Simulation summary

At the DFT-r2SCAN level, TaPt8Cu3 (No. 12) shows a calculated band gap of 0.00 eV.
At the r²SCAN+U level, La3AcTi4O14 (No. 166) shows a calculated band gap of 3.38 eV.
At the DFT-HSE06 level, In3AlAs4 (I-42m) shows a calculated band gap of 0.95 eV.
At the r²SCAN+rVV10 level, BiInOF4 (No. 14) shows a calculated band gap of 2.75 eV.
According to DFT-HSE06, HgIn15O24 (No. 13) has a calculated band gap of 1.59 eV.
According to HSE06+D3, CsCuWS4 (I-4) has a calculated band gap of 2.66 eV.
According to DFT-r2SCAN, Fe5Co6Si (No. 71) has a calculated band gap of 0.00 eV.
At the DFT-r2SCAN level, TiTaMo (No. 107) shows a calculated band gap of 0.00 eV.
According to DFT-HSE06, CaTe2O7 (No. 19) has a calculated band gap of 3.62 eV.
According to DFT-r2SCAN, Sr10Ca2Ga4Al10O32Te (No. 82) has a calculated band gap of 1.83 eV.
At the DFT-r2SCAN level, LaNi2As2 (No. 44) shows a calculated band gap of 0.00 eV.
At the DFT-HSE06 level, ordered GaSe0.5S0.5 (No. 31) shows a calculated band gap of 2.47 eV.